DFT results

Task: estimate the r2SCAN result for the magnesium cadmium mercury selenide MgCdHgSe$_{3}$ (P3m1, no. 156) (+0.8% biaxial strain in the (11-20) plane).
Answer: direction-averaged hole mass m$_{h}$ (harmonic mean) 0.201 m0, ΔE vs. the undeformed cell 0.802 meV per atom and average in-plane stress (tensile positive) 0.615 GPa

Q: What does LDA give for zinc telluride (R3m, no. 160)?
A: The direction-averaged hole mass m$_{h}$ (harmonic mean) is 0.196 m0.
In experiments on ZnTe (zincblende, F-43m), the hole mass is 0.65 m_e (300 K).

Task: estimate the optB88-vdW result for Te$_{3}$MoO$_{12}$ (R-3, no. 148) (+1% biaxial strain in the (0001) plane) (remark: doubtful).
Answer: direction-averaged hole mass m$_{h}$ (harmonic mean) 2.091 m0

Q: What does PBE give for Ge$_{3}$Hf$_{3}$N$_{8}$ (Pm, no. 6) (remark: doubtful)?
A: The direction-averaged hole mass m$_{h}$ (harmonic mean) is 1.460 m0.

Task: estimate the PBEsol result for ordered Ge$_{0.25}$Si$_{0.75}$O$_{2}$ (P3m1, no. 156) (remark: doubtful).
Answer: direction-averaged hole mass m$_{h}$ (harmonic mean) 1.742 m0

Task: estimate the PBEsol result for the lithium strontium tin sulfide Li$_{2}$SrSnS$_{4}$ (I-42m, no. 121) (+2.4% uniaxial strain along [100], other dimensions held).
Answer: direction-averaged hole mass m$_{h}$ (harmonic mean) 0.775 m0, ΔE vs. the undeformed cell 3.138 meV per atom and uniaxial stress (tension positive) 1.881 GPa

Q: What does vdW-DF-cx give for the beryllium zinc telluride BeZn$_{4}$Te$_{5}$ (I-4m2, no. 119)?
A: The direction-averaged hole mass m$_{h}$ (harmonic mean) is 0.207 m0.

Task: estimate the PBEsol result for strontium zirconium trioxide (Pm-3m, no. 221) (on the lattice of SrTiO3).
Answer: direction-averaged hole mass m$_{h}$ (harmonic mean) 0.557 m0

Task: estimate the TPSS result for periclase (magnesium monoxide) (at 1.5 GPa).
Answer: direction-averaged hole mass m$_{h}$ (harmonic mean) 0.876 m0

Task: estimate the GLLB-SC result for zirconium(IV) oxide (P4$_{2}$/nmc, no. 137) (+2.25% shear strain between [110] and [001]) (remark: doubtful).
Answer: direction-averaged hole mass m$_{h}$ (harmonic mean) 1.736 m0

Q: What does PBE+U give for the calcium tin titanium oxide Ca$_{2}$SnTiO$_{6}$ (Pmm2, no. 25) (remark: doubtful)?
A: The direction-averaged hole mass m$_{h}$ (harmonic mean) is 1.633 m0.

Q: What does PBE give for the sodium lanthanum hafnium oxide NaLaHf$_{2}$O$_{6}$ (P4/mmm, no. 123) (remark: doubtful)?
A: The direction-averaged hole mass m$_{h}$ (harmonic mean) is 1.661 m0.

Task: estimate the PBE result for inverse spinel magnesium gallium oxide (Imma, no. 74) (-2.4% uniaxial strain along [010]) (remark: doubtful).
Answer: direction-averaged hole mass m$_{h}$ (harmonic mean) 1.636 m0

Task: estimate the PBE result for ordered Sc$_{0.4}$In$_{0.2}$Al$_{0.4}$N (R-3m, no. 166).
Answer: direction-averaged hole mass m$_{h}$ (harmonic mean) 0.622 m0

Task: estimate the SCAN result for ordered RuGe$_{0.25}$Si$_{0.75}$ (R3, no. 146) (remark: doubtful: the gap is so narrow that the bands may be inverted).
Answer: direction-averaged hole mass m$_{h}$ (harmonic mean) 1.496 m0

Q: What does PBEsol give for TaCu$_{3}$As$_{2}$I$_{2}$ (Cc, no. 9)?
A: The direction-averaged hole mass m$_{h}$ (harmonic mean) is 0.558 m0 and the ΔE vs. Cmm2 order is 4.460 meV per atom.

Q: What does BLYP give for YScInN3 (Imm2)?
A: The direction-averaged hole mass m$_{h}$ (harmonic mean) is 0.536 m0.

Task: estimate the PBEsol result for Mg2CdHgTe4 (Cm) (-0.75% biaxial strain in the (001) plane).
Answer: direction-averaged hole mass m$_{h}$ (harmonic mean) 0.225 m0, ΔE vs. the undeformed cell 0.581 meV per atom and average in-plane stress (tensile positive) -0.350 GPa

Task: estimate the PBE result for Pb2HfGeN4 (Cm) (+2% uniaxial strain along [100]).
Answer: direction-averaged hole mass m$_{h}$ (harmonic mean) 0.867 m0, ΔE vs. the undeformed cell 2.541 meV per atom and uniaxial stress (tension positive) 2.533 GPa

Q: What does PBEsol give for GeTeO$_{4}$ (Cmmm, no. 65) (at 10 GPa) (remark: doubtful: the gap is so narrow that the bands may be inverted)?
A: The direction-averaged hole mass m$_{h}$ (harmonic mean) is 0.566 m0.

Q: What does r²SCAN+rVV10 give for Y$_{2}$Tl$_{2}$S$_{3}$O (Pm, no. 6)?
A: The direction-averaged hole mass m$_{h}$ (harmonic mean) is 0.427 m0.

Q: What does PBEsol give for ordered Mg$_{0.5}$Cd$_{0.5}$S (R3m, no. 160) (+2% biaxial strain in the (0001) plane)?
A: The direction-averaged hole mass m$_{h}$ (harmonic mean) is 0.429 m0, the ΔE vs. the undeformed cell is 5.540 meV per atom and the average in-plane stress (tensile positive) is 1.974 GPa.

Q: What does PBE give for HfS$_{2}$O$_{6}$ (Pa-3, no. 205)?
A: The direction-averaged hole mass m$_{h}$ (harmonic mean) is 2.729 m0.

Q: What does PBE+D2 give for AlLiSi$_{2}$N$_{4}$ (I-4, no. 82) (remark: doubtful)?
A: The direction-averaged hole mass m$_{h}$ (harmonic mean) is 2.379 m0.